Calculated properties

## amorphous In-Ga-O with In:Ga = 3:1, O atom (bonded to 3 In and 1 Ga; 2.87 Å from the defect) at interstitial H (charge -1; as H on metal; nearest metals Ga at 1.7 Å, In at 1.7 Å, Ga at 2.6 Å, In at 2.9 Å and In at 3.4 Å)
HSE06 on r2SCAN geometries results
remark: such values missed their lab check; a learned potential made the glass; usually not the lowest form at this charge; includes a lasting rearrangement of the glass
¹⁷O quadrupolar coupling constant C_Q: 3.72 MHz

## zinc-blende cadmium sulfide, Ta interstitial defect (Ta_i), under the most favourable growth conditions for the dopant, Δμ_Ta = -0.63 eV relative to the elemental phase
r2SCAN with HSE06 band edges results
remark: a lower state may be missing; an unsure finite-size correction; not checked against measurements
formation energy E_f of the defect with charge +5 for a Fermi level at the top of the valence band: -1.54 eV
formation energy E_f of the defect with charge +4 for a Fermi level at the top of the valence band: -1.11 eV
formation energy E_f of the defect with charge +3 for a Fermi level at the top of the valence band: -0.08 eV
midgap formation energy: 3.08 eV

## amorphous SiO2, reaction Si-O + H2 → Si-H + H-O of one molecule with one Si-O bond, lowest found in a search over such bonds
r2SCAN+rVV10 results
remark: barely checked against measurements; a learned potential made the glass; probably about 0.2 eV too low, to judge by coupled cluster on molecules
E(TS) − E(free molecule) − E(empty glass): 1.96 eV

## reaction Al(dmap)(CH3)2* → Al(dmap)(CH3)* + CH3* on Al/Ni-terminated NiAl(110), dmap: 1-dimethylamino-2-propoxide
rev-vdW-DF2 results
remark: this method puts whole depositions too far uphill
ΔE_rxn (species adsorbed separately): -0.12 eV

## porous organosilicate glass (SiCOH) with a CH3:Si ratio of 2:3 (Si27C18O45H54 model), reaction Si-CH3 + H2O → Si-OH + CH4 of one molecule with one Si-CH3 bond, initial state with the molecule beside one typical 1.84 Å bond, which joins the target Si (neighbors: 3 O, 1 C) to the leaving C (neighbors: 3 H, 1 Si, angles to this bond 110°, 111° and 111°)
r2SCAN+rVV10 results
remark: the glass is a bond-switching model
Bader charge on the attacked Si atom: 3.15 e
net Bader charge on the departing C: -0.74 e
net atomic charge of the molecule's O from Bader analysis: -1.24 e
Bader charge q(H) of the transferred atom: 0.61 e

## monoclinic hafnium oxide in #14, Au interstitial defect (Au_i), total magnetic moment 0 μB for q = +1 and 1 μB for q = 0
HSE06 hybrid DFT results
remark: one charge is never the lowest (negative U); from an extrapolated curve; such barriers missed their lab check, and real ones can be far lower
classical barrier to electron trapping by the defect in charge state +1, from configuration-coordinate curves: 0.05 eV

## amorphous phase of InGaZnO4 (270 K/ps quench), O atom (bonded to 2 In and 2 Ga; 3.72 Å from the defect) at interstitial H (charge -1; as a hydroxyl; nearest metals Ga at 2.5 Å, Zn at 2.6 Å, Zn at 2.7 Å, In at 2.7 Å and Zn at 2.8 Å)
r2SCAN meta-GGA results
remark: such values missed their lab check; a learned potential made the glass; it may ionize in a larger cell; metals trap two of the electrons, and in HSE06 such forms are almost never as stable as charge +1; includes a lasting rearrangement of the glass
¹⁷O quadrupolar coupling constant C_Q: 4.28 MHz
electric-field-gradient (EFG) asymmetry η: 0.43

## the aqueous cleavage of the Ge-O bond of GeH(GeH3)2-OH (a cluster model of germanium) by H3PO4, 3 further explicit waters, etchant at 1 mol/L, associative path
ωB97M-V/SMD//B3LYP-D4 results
remark: this method missed its lab check; rough, as its top isn't a saddle
free energy of activation ΔG_act (25 °C, max. rise from reactants or any prior minimum): 46.8 kJ mol⁻¹
lg(k/s⁻¹) per bond from Eyring theory at 25 °C and c(etchant) = 1 mol/L: 4.6
log10 of the dilute-limit bimolecular TST rate constant per bond in M⁻¹ s⁻¹ at 25 °C: 4.6